Simulation summary

With r²SCAN+rVV10, we obtain for Tl2BiScTe4 [P2/m] a scandium 3d occupation number per atom of 1.6, a centre of gravity of the occupied Sc 3d states with respect to the top of the valence band of -2.57 eV, a tellurium 5s occupation number per atom of 1.8, a centre of gravity of the occupied Te 5s states with respect to the top of the valence band of -11.28 eV, a tellurium 5p occupation number per atom of 4.5 and a centre of gravity of the occupied Te 5p states with respect to the top of the valence band of -2.75 eV.

Calculations on Rb2(SH)Br [P21/m] with r²SCAN+rVV10 yield a bromine 4p occupation number per atom of 5.8 and a centre of gravity of the occupied Br 4p states with respect to the top of the valence band of -1.35 eV.

Calculations on K3TaF8 [P63mc] with r²SCAN yield a potassium 3p occupation number per atom of 6.0, a centre of gravity of the occupied K 3p states with respect to the top of the valence band of -10.70 eV, a tantalum 5d occupation number per atom of 2.0, a centre of gravity of the occupied Ta 5d states with respect to the top of the valence band of -5.39 eV, a fluorine 2p occupation number per atom of 5.6 and a centre of gravity of the occupied F 2p states with respect to the top of the valence band of -3.37 eV.

With r²SCAN, we obtain for HfZr$_{4}$Ge$_{4}$ [P4$_{1}$2$_{1}$2, tetragonal] a hafnium 5d occupation number per atom of 3.2, a band center ε_5d − E$_{F}$ of occupied Hf states of -1.96 eV, a zirconium 4d occupation number per atom of 3.1, a band center ε_4d − E$_{F}$ of occupied Zr states of -2.00 eV, a germanium 4s occupation number per atom of 1.3 and a band center ε_4s − E$_{F}$ of occupied Ge states of -9.00 eV.

Calculations on YZrIn2 [P4/mmm] with r²SCAN yield an yttrium 4d occupation number per atom of 2.2, a band center ε_4d − E$_{F}$ of occupied Y states of -1.78 eV, a zirconium 4d occupation number per atom of 3.1, a band center ε_4d − E$_{F}$ of occupied Zr states of -1.52 eV, an indium 5s occupation number per atom of 1.1 and a band center ε_5s − E$_{F}$ of occupied In states of -5.93 eV.

Calculations on Ba$_{2}$PtSb$_{2}$ [C2/m, monoclinic] with r²SCAN+rVV10 yield an antimony 5p occupation number per atom of 4.2 and a band center ε_5p − E$_{F}$ of occupied Sb states of -2.01 eV.

With r²SCAN, we obtain for BaAg2P2 [I4/mmm] a barium 5p occupation number per atom of 6.0, a band center ε_5p − E$_{F}$ of occupied Ba states of -14.14 eV, a silver 4d occupation number per atom of 9.8, a band center ε_4d − E$_{F}$ of occupied Ag states of -5.46 eV, a phosphorus 3p occupation number per atom of 4.2 and a band center ε_3p − E$_{F}$ of occupied P states of -3.89 eV.

With r²SCAN, we obtain for Y$_{3}$Pt$_{8}$Ag [R3m, rhombohedral] an yttrium 4d occupation number per atom of 2.0, a band center ε_4d − E$_{F}$ of occupied Y states of -3.17 eV, a platinum 5d occupation number per atom of 9.0, a band center ε_5d − E$_{F}$ of occupied Pt states of -3.49 eV, a silver 4d occupation number per atom of 9.8 and a band center ε_4d − E$_{F}$ of occupied Ag states of -4.49 eV.

Calculations on NbRuRhZn [F$\bar{4}$3m, cubic] with r²SCAN yield a niobium 4d occupation number per atom of 4.1, a band center ε_4d − E$_{F}$ of occupied Nb states of -3.53 eV, a ruthenium 4d occupation number per atom of 7.5, a band center ε_4d − E$_{F}$ of occupied Ru states of -2.75 eV, a rhodium 4d occupation number per atom of 8.3 and a band center ε_4d − E$_{F}$ of occupied Rh states of -3.45 eV.

With r²SCAN, we obtain for tetragonal strontium molybdate(VI) a molybdenum 4d occupation number per atom of 3.4, a centre of gravity of the occupied Mo 4d states with respect to the top of the valence band of -3.54 eV, an oxygen 2p occupation number per atom of 4.9 and a centre of gravity of the occupied O 2p states with respect to the top of the valence band of -1.80 eV.

Calculations on Ag$_{2}$Au$_{9}$Sb [P4/mmm, tetragonal] with r²SCAN yield a silver 4d occupation number per atom of 9.9, a band center ε_4d − E$_{F}$ of occupied Ag states of -4.56 eV, a gold 5d occupation number per atom of 9.8, a band center ε_5d − E$_{F}$ of occupied Au states of -4.34 eV, an antimony 5s occupation number per atom of 1.9 and a band center ε_5s − E$_{F}$ of occupied Sb states of -9.32 eV.

Calculations on CaAg$_{2}$Bi$_{2}$ [Cmcm, orthorhombic] with r²SCAN+rVV10 yield a silver 4d occupation number per atom of 9.9, a band center ε_4d − E$_{F}$ of occupied Ag states of -4.74 eV, a bismuth 6s occupation number per atom of 1.9, a band center ε_6s − E$_{F}$ of occupied Bi states of -10.85 eV, a bismuth 6p occupation number per atom of 3.8 and a band center ε_6p − E$_{F}$ of occupied Bi states of -2.39 eV.

Calculations on CaMn$_{3}$(P$_{2}$O$_{7}$)$_{2}$ [P2$_{1}$/c, monoclinic] with r²SCAN+U yield a manganese 3d occupation number per atom of 5.2, a centre of gravity of the occupied Mn 3d states with respect to the top of the valence band of -2.03 eV, a phosphorus 3p occupation number per atom of 1.1, a centre of gravity of the occupied P 3p states with respect to the top of the valence band of -6.49 eV, an oxygen 2p occupation number per atom of 5.1 and a centre of gravity of the occupied O 2p states with respect to the top of the valence band of -4.16 eV.

With r²SCAN, we obtain for Ba$_{3}$Pd$_{2}$Ga$_{2}$ [Immm, orthorhombic] a barium 5p occupation number per atom of 6.0, a band center ε_5p − E$_{F}$ of occupied Ba states of -14.04 eV, a palladium 4d occupation number per atom of 9.6, a band center ε_4d − E$_{F}$ of occupied Pd states of -2.82 eV, a gallium 4s occupation number per atom of 1.4 and a band center ε_4s − E$_{F}$ of occupied Ga states of -6.03 eV.

Calculations on Ag2CoTi2S6 [C2/m] with r²SCAN yield a sulfur 3p occupation number per atom of 4.7 and a centre of gravity of the occupied S 3p states with respect to the top of the valence band of -3.63 eV.

Calculations on VCu [P2$_{1}$/m, monoclinic] with r²SCAN yield a vanadium 3d occupation number per atom of 4.0, a band center ε_3d − E$_{F}$ of occupied V states of -1.87 eV, a copper 3d occupation number per atom of 9.7 and a band center ε_3d − E$_{F}$ of occupied Cu states of -3.58 eV.

With r²SCAN, we obtain for MgPdPtCu [Pmmm, orthorhombic] a palladium 4d occupation number per atom of 9.5, a band center ε_4d − E$_{F}$ of occupied Pd states of -2.81 eV, a platinum 5d occupation number per atom of 9.3, a band center ε_5d − E$_{F}$ of occupied Pt states of -2.89 eV, a copper 3d occupation number per atom of 9.8 and a band center ε_3d − E$_{F}$ of occupied Cu states of -2.24 eV.

With r²SCAN, we obtain for CsBaHgF$_{6}$ [Imma, orthorhombic] a cesium 5p occupation number per atom of 6.0, a centre of gravity of the occupied Cs 5p states with respect to the top of the valence band of -5.01 eV, a barium 5p occupation number per atom of 5.9, a centre of gravity of the occupied Ba 5p states with respect to the top of the valence band of -8.96 eV, a mercury 5d occupation number per atom of 9.5 and a centre of gravity of the occupied Hg 5d states with respect to the top of the valence band of -4.86 eV.

Calculations on AuZnAl [F$\bar{4}$3m, cubic] with r²SCAN yield a gold 5d occupation number per atom of 9.6, a band center ε_5d − E$_{F}$ of occupied Au states of -5.74 eV, a zinc 3d occupation number per atom of 10, a band center ε_3d − E$_{F}$ of occupied Zn states of -7.48 eV, an aluminum 3p occupation number per atom of 2.6 and a band center ε_3p − E$_{F}$ of occupied Al states of -3.45 eV.

Calculations on Hf$_{3}$Ga [Pm$\bar{3}$m, cubic] with r²SCAN yield a hafnium 5d occupation number per atom of 3.1, a band center ε_5d − E$_{F}$ of occupied Hf states of -1.76 eV, a gallium 4s occupation number per atom of 1.1, a band center ε_4s − E$_{F}$ of occupied Ga states of -7.09 eV, a gallium 4p occupation number per atom of 2.5 and a band center ε_4p − E$_{F}$ of occupied Ga states of -2.77 eV.

Calculations on Ca$_{2}$YMg$_{2}$ [Cmmm, orthorhombic] with r²SCAN yield an yttrium 4d occupation number per atom of 2.6 and a band center ε_4d − E$_{F}$ of occupied Y states of -1.09 eV.

With r²SCAN, we obtain for YScNi2Al [Imm2] an aluminum 3p occupation number per atom of 2.6 and a band center ε_3p − E$_{F}$ of occupied Al states of -2.60 eV.

Calculations on W$_{3}$Mo$_{4}$Cr [P4/mmm, tetragonal] with r²SCAN yield a tungsten 5d occupation number per atom of 4.8, a band center ε_5d − E$_{F}$ of occupied W states of -3.10 eV, a molybdenum 4d occupation number per atom of 5.2, a band center ε_4d − E$_{F}$ of occupied Mo states of -3.01 eV, a chromium 3d occupation number per atom of 5.1 and a band center ε_3d − E$_{F}$ of occupied Cr states of -2.23 eV.

Calculations on La$_{3}$Pd$_{4}$Ge$_{4}$ [Immm, orthorhombic] with r²SCAN yield a germanium 4s occupation number per atom of 1.4, a band center ε_4s − E$_{F}$ of occupied Ge states of -8.76 eV, a germanium 4p occupation number per atom of 2.9 and a band center ε_4p − E$_{F}$ of occupied Ge states of -2.70 eV.

With r²SCAN, we obtain for Ba2Sr2Zn3Si5 [P-6m2] a barium 5p occupation number per atom of 6.0, a band center ε_5p − E$_{F}$ of occupied Ba states of -13.62 eV, a zinc 3d occupation number per atom of 10, a band center ε_3d − E$_{F}$ of occupied Zn states of -7.46 eV, a silicon 3p occupation number per atom of 3.8 and a band center ε_3p − E$_{F}$ of occupied Si states of -2.29 eV.

With r²SCAN, we obtain for Y$_{2}$NiIr$_{4}$Ga$_{3}$ [P$\bar{4}$m2, tetragonal] a gallium 4s occupation number per atom of 1.2, a band center ε_4s − E$_{F}$ of occupied Ga states of -7.38 eV, a gallium 4p occupation number per atom of 2.3 and a band center ε_4p − E$_{F}$ of occupied Ga states of -3.55 eV.

With r²SCAN+rVV10, we obtain for La$_{6}$BiS$_{4}$ [Cmcm, orthorhombic] a lanthanum 5d occupation number per atom of 2.1, a band center ε_5d − E$_{F}$ of occupied La states of -2.70 eV, a lanthanum 4f occupation number per atom of 0.2, a band center ε_4f − E$_{F}$ of occupied La states of -2.24 eV, a bismuth 6s occupation number per atom of 1.6 and a band center ε_6s − E$_{F}$ of occupied Bi states of -10.97 eV.

With r²SCAN, we obtain for TbAgAs$_{2}$ [Pnma, orthorhombic] a terbium 5d occupation number per atom of 2.1, a silver 4d occupation number per atom of 9.8, a band center ε_4d − E$_{F}$ of occupied Ag states of -4.78 eV, an arsenic 4s occupation number per atom of 1.6, a band center ε_4s − E$_{F}$ of occupied As states of -10.86 eV and an arsenic 4p occupation number per atom of 3.7.

With r²SCAN, we obtain for KNa$_{2}$TlF$_{6}$ [R3, rhombohedral] a fluorine 2p occupation number per atom of 5.7 and a centre of gravity of the occupied F 2p states with respect to the top of the valence band of -0.96 eV.

With r²SCAN, we obtain for La2AgZn [Pmm2] a zinc 3d occupation number per atom of 9.9 and a band center ε_3d − E$_{F}$ of occupied Zn states of -7.16 eV.

With r²SCAN+U, we obtain for NaTl2WF6 [C2/m] a fluorine 2p occupation number per atom of 5.6 and a centre of gravity of the occupied F 2p states with respect to the top of the valence band of -4.97 eV.

Calculations on C2H3InO5 [I-42d] with r²SCAN+rVV10 yield an indium 5s occupation number per atom of 0.6, a centre of gravity of the occupied In 5s states with respect to the top of the valence band of -5.50 eV, an indium 5p occupation number per atom of 0.8, a centre of gravity of the occupied In 5p states with respect to the top of the valence band of -4.17 eV, a hydrogen 1s occupation number per atom of 0.6 and a centre of gravity of the occupied H 1s states with respect to the top of the valence band of -5.33 eV.